Formula, Space group, System, Method, Remark, Result
Mg2Mo4NiRh5, I4/mmm, -1% biaxial strain in the (001) plane, DFT-PBEsol, doubtful, strain energy per atom 3.427 meV per atom
Ba2FeTaO6, P4/mmm, -0.8% biaxial strain in the (001) plane, PET-OMat-S (machine-learned potential), not the ground state, strain energy per atom 1.720 meV per atom; average in-plane stress (tensile positive) -2.518 GPa
ordered Ga0.2Al0.8As, I-4m2, uniaxial strain ε = +2% along [110], PET-OMAD-S (machine-learned potential), -, strain energy per atom 1.955 meV per atom; axial stress under uniaxial loading (tensile positive) 1.387 GPa
RhSn2, Cmce, "+2% uniaxial strain along [100], other dimensions held", HSE12, -, strain energy per atom 4.430 meV per atom; axial stress under uniaxial loading (tensile positive) 3.689 GPa